First-principles data

compound	system	theory	electronic energy of the triplet relative to the septet [eV]
gaseous Mo(EtCp)⁻	septet, anion of: (ethylcyclopentadienyl)molybdenum	ωB97M-V//ωB97X-D3(BJ)	0.64
gaseous MoCp⁻	septet, anion of: (cyclopentadienyl)molybdenum	PBE0-D3(BJ)//ωB97X-D3(BJ)	0.77